[LDA] (1 1 0)-oriented Ba₈CuGa₂ surface in C2/m, thickness t = 10.8 Å (remark: doubtful: it includes the strain energy of another functional's geometry): surface energy σ = 0.79 J/m^2
[sX-LDA] (1 1 0)-oriented InHBr surface in C2/m, thickness t = 12.7 Å (remark: doubtful: the cells may differ in a second way, such as a distortion that only some of them made, so their differences needn't come from the stated change): computed band-gap energy = 2.60 eV
[PBEsol0] Li₂SrSe₂ in P3̄m1, V(Se)⁰ center, 30-atom supercell: computed HOMO-LUMO gap = 2.062 eV
[r2SCAN] Sr3Ag8In3 in C2/m, neutral Sr vacancy (17-fold site), 28-atom cell, from the pure elements: ΔEf = 2.82 eV
[r2SCAN+rVV10] (1 0 0)-oriented PbClI surface in P4/nmm, thickness t = 7.1 Å: ionization potential = 6.59 eV
[PBEsol] Hf6AuAs2 in P-62m, (10-10) surface, 19.3 Å film: mean density of states in a window of roughly ±0.2 eV centred on EF = 0.796 states/eV per atom
[HSE06] ThZrTiO₆ in Cm: atomic volume = 13.7 Å³ per atom
[PET-MAD-S 1.6 (machine-learned potential)] BaAg₂GaSn in P4/nmm: G_VRH = 21.18 GPa, VRH-averaged elastic modulus E = 56.04 GPa, elastic constant C11 = 84.57 GPa, elastic constant C12 = 25.24 GPa, elastic constant C13 = 45.30 GPa, elastic constant C33 = 76.28 GPa
[PBEsol+DMFT] Pt₁₂CoNi₂ in I4/m: largest long-lived d-shell local moment in the paramagnetic state = 1.680 μ_B, largest unscreened (instantaneous) d-shell local moment = 1.933 μ_B, mass enhancement m*/m = 1.853
[r2SCAN+rVV10] Pb₃Sn₂SSe₄ in I4/mmm: enthalpy of formation = -0.58 eV atom⁻¹
[HSE06] SnGeSiO6 in P312, (11-20) surface, 7.2 Å film (remark: doubtful: the cells may differ in a second way, such as a distortion that only some of them made, so their differences needn't come from the stated change): average nearest-neighbor distance = 1.753 Å, min. internuclear distance = 1.611 Å
[PBEsol] (1 0 0)-oriented SrYAgSe₃ surface in P2₁/m, thickness t = 8.0 Å: surface energy σ = 0.76 J/m^2